Calculated properties

compound  space group  case  functional  remark  result
α-cristobalite SiO₂(101) slab with single (Q3) silanols at a coverage of 4.9 nm⁻²  -  surface O atom (bonded to H and Si, and to In of the adsorbate; 0.1 Å above the adsorbate-free surface's top heavy atom) beside the adsorbed product of the step O-InMe2* → O-In(CH2)* + CH4 (earlier: InMe3 binds at O-H and loses Me as CH4), adsorbed at a surface density of 0.61 × 10¹⁴ per cm²  PBEsol ΔSCF on r²SCAN+rVV10 geometries  its lab check passed, but had no case like this; the product may have lower forms  binding energy Eb of the oxygen 1s level with respect to the vacuum level of the surface without adsorbates (calibrated to one measured line) 539.06 eV; ΔBE(O 1s) vs. the substrate peak 1.12 eV
amorphous In-Ga-Zn oxide (In:Ga:Zn = 2:1:2)  -  O atom (bonded to 3 In and 1 Zn at 1.95 to 2.23 Å), defect-free, quenched sample 7  LAK on r²SCAN geometries  such values missed their lab check; a learned potential made the glass  C_Q (e²qQ/h) of ¹⁷O -1.93 MHz
aqueous conversion of [Y(C6H6O7)(H2O)5]⁺ (square antiprismatic, singlet, ligand bound by 1 alcohol OH and 2 carboxyl O, protonated at carboxyl O and coordinated alcohol O) to [Y(C6H6O7)(H2O)4]⁺ (capped trigonal prismatic, singlet, ligand bound by 1 alcohol OH and 2 carboxyl O, protonated at carboxyl O and coordinated alcohol O)  -  balanced by liquid water; ligand, in any protonation state: citrate  r²SCAN-D4/SMD//B3LYP-D4 with no outer waters  not checked against measurements  standard ΔG at 25 °C 14.8 kJ/mol
rock salt AlN with Ga on 12.5% of the cation sites and Lu on 12.5% of the cation sites  -  stress-free, one quasi-random Al36Ga6Lu6N48 cell  r²SCAN+rVV10  not checked against measurements  lattice constant a 4.173 Å
monoclinic HfO₂(1̄11), initially bare, with O replaced by 2 F at 10.7 per nm²  -  recoil ejection of HfF5 from the surface, recoil of 8.789 eV along the outward normal given to the entire HfF₅ group with the ligands it shares with neighbours, 2 Hf–F and 3 F–Hf surface bonds, Hf 1.89 Å beneath the top atom, cell area 1.31 nm², 0 K, one trajectory  r²SCAN molecular dynamics  may be off, as the trajectory didn't conserve energy well  potential energy gain after 23.04 fs 1.58 eV; potential energy gain after 47.04 fs 2.90 eV; potential energy gain after 80.04 fs 5.13 eV; potential energy gain after 121.62 fs 5.86 eV; potential energy gain after 177.3 fs 4.60 eV; potential energy gain after 242.74 fs 5.27 eV
a single Zn adatom on Al(100)  -  -  transition-state theory on PBEsol with r²SCAN+rVV10's prefactor  the same calculation in r2SCAN+rVV10 missed its lab check on barriers; the prefactor is assumed, and may be tenfold off  kex per path, adatom ↔ surface atom (T = 25 °C) 2.9e+06 s⁻¹; kex per path, adatom ↔ surface atom (T = 100 °C) 5.5e+07 s⁻¹; kex per path, adatom ↔ surface atom (T = 250 °C) 1.6e+09 s⁻¹; kex per path, adatom ↔ surface atom (T = 400 °C) 1e+10 s⁻¹
gaseous Mo(CH3)3Cl2  -  -  ωB97M-V//ωB97X-D3(BJ)  -  ground-state spin degeneracy 2S+1 2
individual Fe adatom at the Ir(111) B-step with triangular microfacets  -  -  r²SCAN+rVV10  -  minimum Ir distance at the step's foot 2.44 Å; Bader partial charge at the base of the step 0.73 e; Hirshfeld spin moment, absolute value, at the step's foot 3.50 μ_B
a-Al₂O₃/a-InGaZn₄O₇ stack  -  Zn atom (bonded to 3 O at 1.89 to 1.96 Å; 2.5 Å from the defect's centre; 3.1 Å into the amorphous InGaZn4O7 from the interface) at an O vacancy (charge +2; 2.2 Å into the amorphous InGaZn4O7 from the interface) in a stack  HSE06 ΔSCF  atoms' shifts narrowly missed their lab check; one small model of the interface  Zn 2p chemical shift relative to the same atom in the absence of the defect 1.48 eV
RuO₂(110) at zero adsorbate coverage  -  etch step *OH + *OH → *O + H2O(g) (H2O forming from OH and a neighbouring OH; once the site has reacted with 2 HF), A = 1.18 nm² per surface cell  r²SCAN+rVV10  not checked against measurements; a better way to the gas may need less; other bonds change too; r2SCAN+rVV10's magnetism here may be an artefact; the initial surface may have a lower form  overall energy barrier, desorption included (largest energy rise from any state to any later state) 3.18 eV
Ni(Me-amd)2 adsorbed on Al/Ni-terminated NiAl(110) precovered with 2.4 Me-amd per nm²  -  1.64 nm² cell, Me-amd: N,N'-dimethylacetamidinate  RPBE//rev-vdW-DF2  the same calculation in rev-vdW-DF2 missed its lab check on clean surfaces; an adsorbed state may be short-lived; it binds differently on the clean surface  change in E_ads with respect to the pristine surface (positive = less strongly bound) 4.42 eV
initially bare α-Al2O3(1-102), after replacing 12.3 O per nm² by S  -  A = 1.22 nm² per surface cell  RPBE//r²SCAN+rVV10  a rebuilt layer, which a real surface needn't reach  ΔE_vac vs. the unmodified surface (referenced to the potential deep in the slab) 1.93 eV
amorphous ternary oxide containing gallium and zinc in a mole ratio of 2 to 1  -  O atom (bonded to 2 Ga and 1 Zn; 2.94 Å from the defect) at interstitial H (charge -1; as a hydroxyl; nearest metals Ga at 2.4 Å, Zn at 2.5 Å, Ga at 2.7 Å, Zn at 2.8 Å and Ga at 2.9 Å)  LAK on r²SCAN geometries  such values missed their lab check; a learned potential made the glass; metals trap two of the electrons; includes a lasting rearrangement of the glass  C_Q (e²qQ/h) of ¹⁷O 4.54 MHz
AlIr  Pm3̄m, #221  Cu diffusing by the vacancy mechanism, replacing iridium, with an iridium-site vacancy as its partner  optB86b-vdW on r²SCAN geometries  the same calculation in r2SCAN missed its lab check; may not be converged with the cell's size; an upper bound  activation energy of diffusion at a fixed vacancy concentration 4.32 eV
wurtzite CdS (P63mc) with an Ga-for-Cd substitution level of 1.39%, 2.8×10²⁰ per cm³  -  neutral dopants in a periodic supercell, undoped r2SCAN+rVV10 lattice parameters  r2SCAN  not checked against measurements  SOC correction to EF − EC in a rigid-band model of the pristine host at equal electron density -0.001 eV
clean tetragonal SrTiO₃(001) with TiO₂ as the outermost layer  -  etch step *OH + *OH → *O + H2O(g) (H2O forming from OH and a neighbouring OH; once the site has reacted with 2 HCl), A = 1.21 nm² per surface cell  r²SCAN+rVV10  not checked against measurements; the initial surface may have a lower form  activation barrier 0.88 eV; reverse barrier height referenced to the adsorbed products 0.14 eV